Relaxed structures from a DFT study of the aqueous cleavage of the Si-N bond of Si(OSiH3)2(NH2)-NHSiH3 (a cluster model of silicon oxynitride) by H3PO4 with H3O⁺; 3 further explicit waters, its parts already together

They can include metastable forms and fragments. Learned potentials proposed many of the starting structures.

The reactants' complex (24 H, 2 N, 10 O, 1 P and 4 Si atoms, charge +1, singlet), relaxed in B3LYP-D4 in a continuum of water:
41
pbc="F F F"
N 1.669 1.814 0.92
Si 0.763 0.717 2.062
O 1.475 -0.7 1.855
Si 1.676 -2.272 1.39
O -0.758 0.844 1.571
Si -2.214 0.289 1.022
N 0.906 1.307 3.635
Si -0.224 2.287 4.532
O 1.172 1.145 -1.702
P 0.674 -0.192 -2.138
O 1.852 -1.099 -2.613
O -0.057 -0.884 -0.931
O -0.318 -0.15 -3.349
O 1.267 -3.592 -2.831
O -2.242 1.539 -3.129
O -1.089 -3.257 -1.397
O -0.735 3.144 -1.533
H 1.362 2.792 0.999
H 1.529 1.536 -0.088
H 2.451 -2.319 0.133
H 0.359 -2.922 1.224
H 2.433 -2.949 2.468
H -2.472 0.823 -0.329
H -3.246 0.794 1.958
H -2.228 -1.189 1.023
H 1.745 1.026 4.147
H -0.831 3.288 3.624
H -1.316 1.481 5.133
H 0.526 2.963 5.617
H 2.682 1.813 1.095
H -1.116 0.49 -3.259
H -0.493 -1.772 -1.115
H 1.098 -3.872 -3.744
H 0.393 -3.627 -2.379
H 1.639 -2.094 -2.744
H -2.97 1.18 -2.597
H -1.805 2.214 -2.546
H -1.215 -3.771 -0.583
H -1.944 -3.281 -1.857
H 0.013 2.504 -1.585
H -0.408 3.952 -1.957

The products' complex (24 H, 2 N, 10 O, 1 P and 4 Si atoms, charge +1, singlet), relaxed in B3LYP-D4 in a continuum of water:
41
pbc="F F F"
N -0.223 2.399 0.947
Si -1.155 0.885 0.675
O -1.409 0.224 2.103
Si -1.573 -1.102 3.086
O -2.503 1.315 -0.063
Si -3.479 1.488 -1.39
N 2.772 -1.865 0.731
Si 2.742 -1.309 2.467
O -0.208 -0.071 -0.222
P 0.662 -0.03 -1.59
O 0.092 1.02 -2.487
O 2.102 0.071 -1.17
O 0.435 -1.49 -2.167
O -0.152 3.583 -1.588
O 2.506 1.799 0.92
O -1.733 -1.941 -3.543
O 0.581 -3.426 -0.08
H -0.258 3.001 0.081
H -0.568 2.962 1.734
H -3.015 -1.358 3.288
H -0.912 -0.793 4.372
H -0.927 -2.266 2.436
H -3.336 0.298 -2.258
H -4.87 1.601 -0.901
H -3.085 2.71 -2.123
H 3.649 -2.34 0.48
H 2.73 -2.542 3.277
H 3.959 -0.508 2.679
H 1.503 -0.53 2.619
H 2.634 -1.084 0.036
H -0.415 -1.626 -2.702
H 0.804 2.213 1.1
H -0.059 2.703 -2.032
H -0.995 3.94 -1.908
H 0.416 -2.834 -0.843
H 2.453 1.235 0.11
H 3.033 2.569 0.663
H -2.439 -1.324 -3.29
H -1.594 -1.782 -4.491
H -0.155 -3.256 0.529
H 1.989 -2.538 0.517

An intermediate (24 H, 2 N, 10 O, 1 P and 4 Si atoms, charge +1, singlet), relaxed in B3LYP-D4 in a continuum of water:
41
pbc="F F F"
N 0.027 -1.653 -2.161
Si 0.436 -0.423 -0.677
O -0.808 0.532 -1.163
Si -1.555 1.614 -2.131
O 1.918 -0.192 -1.362
Si 3.365 0.511 -1.013
N 0.133 -1.711 0.467
Si 0.722 -1.714 2.123
O 1.214 2.328 2.525
P 0.287 1.975 1.311
O -1.139 2 1.72
O 0.476 3.119 0.213
O 0.837 0.66 0.725
O -3.314 0.617 1.12
O -2.98 -2.129 -2.018
O 3.582 1.325 2.791
O -2.622 -1.704 0.521
H 0.614 -2.493 -2.166
H -0.957 -1.96 -2.164
H -2.489 0.894 -3.034
H -2.326 2.572 -1.308
H -0.558 2.346 -2.95
H 3.997 -0.15 0.154
H 4.229 0.343 -2.204
H 3.204 1.958 -0.728
H 0.134 -2.653 0.071
H 2.16 -1.374 2.24
H -0.073 -0.813 2.984
H 0.537 -3.108 2.602
H 2.145 1.924 2.559
H -2.488 1.136 1.336
H 1.38 3.216 -0.134
H -3.858 0.639 1.922
H -3.478 -2.927 -2.255
H -2.939 -0.727 0.782
H -3.413 -1.403 -2.497
H 0.19 -1.193 -3.062
H 4.255 1.786 2.265
H 3.61 0.405 2.481
H -2.847 -1.869 -0.455
H -1.61 -1.705 0.57

An intermediate (24 H, 2 N, 10 O, 1 P and 4 Si atoms, charge +1, singlet), relaxed in B3LYP-D4 in a continuum of water:
41
pbc="F F F"
N 1.169 1.312 0.583
Si -0.441 0.416 1.097
O 0.132 0.17 2.604
Si 0.891 -0.726 3.753
O -1.375 1.701 0.728
Si -1.701 3.125 -0.032
N -2.093 -0.566 1.575
Si -3.488 -0.442 0.427
O 0.48 -2.239 -1.924
P 0.05 -2.22 -0.411
O -1.147 -3.046 -0.163
O 1.264 -2.668 0.477
O -0.148 -0.692 -0.113
O 3.174 -0.931 0.287
O 0.945 1.599 -2.3
O 2.484 -0.619 -2.337
O -1.08 0.038 -3.246
H 1.983 0.69 0.691
H 1.151 1.584 -0.416
H 0.777 -0.005 5.04
H 0.243 -2.056 3.858
H 2.319 -0.897 3.395
H -2.664 3.876 0.804
H -2.296 2.835 -1.357
H -0.455 3.91 -0.198
H -2.387 -0.214 2.495
H -4.234 0.776 0.794
H -2.956 -0.362 -0.943
H -4.32 -1.65 0.604
H 1.285 -1.658 -2.145
H 4.082 -1.184 0.513
H 2.07 -2.045 0.452
H 3.154 -0.793 -0.69
H 1.093 2.371 -2.865
H -1.868 -1.556 1.738
H 0.14 1.145 -2.659
H 1.356 2.153 1.138
H 2.038 0.267 -2.412
H 3.031 -0.725 -3.131
H -1.919 0.149 -2.772
H -0.74 -0.821 -2.94

An intermediate (24 H, 2 N, 10 O, 1 P and 4 Si atoms, charge +1, singlet), relaxed in B3LYP-D4 in a continuum of water:
41
pbc="F F F"
N -1.712 -0.705 0.287
Si -0.545 0.726 0.18
O -0.21 1.251 -1.346
Si 0.776 0.908 -2.62
O -1.803 1.854 0.432
Si -2.474 3.043 -0.473
N 0.286 1.189 1.619
Si -0.337 2.374 2.738
O 0.741 -0.668 -0.143
P 1.925 -1.443 0.39
O 3.266 -0.679 0.209
O 1.787 -1.688 1.929
O 2.076 -2.802 -0.317
O 0.817 -3.304 -2.398
O -0.666 -2.294 2.56
O -1.667 -2.213 -2.18
O 3.036 1.844 0.656
H -1.714 -1.272 -0.587
H -2.674 -0.402 0.463
H 2.205 0.958 -2.234
H 0.517 1.954 -3.639
H 0.461 -0.417 -3.202
H -3.517 3.698 0.356
H -1.477 4.068 -0.874
H -3.116 2.5 -1.698
H 0.94 0.531 2.042
H 0.651 2.431 3.848
H -1.654 2.023 3.325
H -0.424 3.721 2.128
H -1.44 -1.347 1.054
H 3.224 0.335 0.38
H 0.862 -1.98 2.227
H -0.092 -2.907 -2.349
H 1.24 -2.885 -3.165
H 1.538 -2.981 -1.217
H -0.862 -3.244 2.606
H -0.943 -1.933 3.418
H -1.825 -1.604 -2.919
H -2.374 -2.875 -2.246
H 2.096 1.893 0.936
H 3.081 2.344 -0.175
